Simulation summary

amorphous SiO$_{2}$ slab with an areal density of 4.1 OH per nm², etch step (*O)SiF3 + HF(g) → *OH + SiF4(g) (HF breaking the last Si-O back bond, with a neighbouring group of the surface as the proton's relay; once the site has reacted with 2 HF), one Si at the site coordinated before the step to F at 1.56, 1.57 and 1.57 Å and O at 1.60 Å, 1.45 nm² simulation cell / r²SCAN+rVV10 (remark: one patch of a glass that a learned potential made; one site of one small amorphous model; the surface is metastable, as it has a lower form) / length of the new O-H bond in the product (shorter of two) 0.97 Å / length of the new O-H bond in the product (longer of two) 0.97 Å
reaction Mo((CH3)3CN)2(NH3)* → Mo((CH3)3CN)(NH3)* + (CH3)3CN* on Mo/N-terminated β-Mo2N(001) / r²SCAN+rVV10//rev-vdW-DF2 (remark: the same calculation in rev-vdW-DF2 missed its lab check; the program warned about an electronic state) / forward activation barrier from the adsorbed reactant 1.42 eV
gaseous AlF2Cl, name: chlorodifluoroaluminium / PBE0-D3(BJ)//ωB97X-D3(BJ) (remark: not checked against measurements) / electron affinity (vertical) 0.27 eV / adiabatic electron affinity 1.21 eV / negative-ion vertical detachment energy 2.44 eV
orthorhombic Pca2_1 HfO$_{2}$ with Y and Ti on 6.25% and 3.12% of the cation sites and compensating V_O on 1.56% of the O sites, 0 GPa, one Hf$_{29}$Y$_{2}$TiO$_{63}$ quasirandom supercell, spatially uniform +P to −P switching, cross-plane oxygen motion through Pbcm / r²SCAN+rVV10 (remark: not checked against measurements) / ΔE$_{sw}$ (switching barrier) 155.6 meV per formula unit / ΔE(reversed − initial), same dopant site occupancy 6.3 meV per formula unit / P$_{s}$ = ΔP/2 along the c axis 68.2 μC cm⁻²
an interstitial N2 molecule in amorphous InGaZnO4 of low density (5.24 g/cm³), charge 0, as an N2 molecule, with N bonded to no metal, and N bonded to Zn at 2.41 Å / r2SCAN meta-GGA (remark: a learned potential made the glass) / N–N bond length 1.093 angstrom / highest harmonic vibrational frequency of the defect atoms (host fixed) 2418 cm⁻¹ / average partial charge of that nitrogen from Bader analysis 0.00 e
In-Ga-Zn oxide (amorphous, 1:3:6 metal atomic ratio), In atom (neighbours O at 2.14, 2.17, 2.17, 2.17, 2.23 and 2.27 Å; nearest metal Zn at 3.01 Å; 7.01 Å from the defect) at an O vacancy (charge +1; the missing O was bonded to 1 In, 1 Ga and 1 Zn; nearest metals In at 2.1 Å, Ga at 2.2 Å, Zn at 2.4 Å, Zn at 3.2 Å and Ga at 3.2 Å) / HSE06 on r²SCAN geometries (remark: not checked against measurements; a learned potential made the glass; it may ionize in a larger cell; this method's Ga and In couplings were 30 to 70% too small in two measured radicals; the isotropic part lacks core polarization; this form is never the stable one in HSE06) / isotropic ¹¹⁵In HFCC 54.6 MHz / principal value of A(¹¹⁵In) with the smallest magnitude 54.0 MHz / ¹¹⁵In hyperfine coupling tensor principal component (intermediate in magnitude) 54.1 MHz / ¹¹⁵In HFCC (largest-magnitude principal component) 55.8 MHz
rutile O$_{2}$Sn (space group P4$_{2}$/mnm, tetragonal), Na$_{i}$ center / HSE06 + a hydrogenic model with r²SCAN's band mass (remark: a lower state may be missing; the host's gap may be too narrow; this method missed its lab check) / trap level E$_{t}$ − E$_{v}$ (+1/0) 2.84 eV / trap depth E$_{c}$ − E$_{t}$ (+1/0) 0.03 eV
reaction Ru(Me-amd)2(CO)2* + O* → Ru(Me-amd)(CO)2* + CH3NC(CH3)(O)NCH3* on Ru(10-11), Me-amd: N,N'-dimethylacetamidinate / rev-vdW-DF2 (remark: the saddle is only one stage's, and another may be higher; DFT didn't follow the whole path) / breaking Ru-N bond distance at the TS 2.84 angstrom / carbon-oxygen distance in the activated complex (bond being formed) 1.46 angstrom / magnitude of the imaginary frequency at the transition state in the rigid-slab approximation 208 cm⁻¹ / q$_{ads}$(TS), net Bader charge -1.72 e / E$_{ZPE}$(TS) − E$_{ZPE}$(IS) 0.01 eV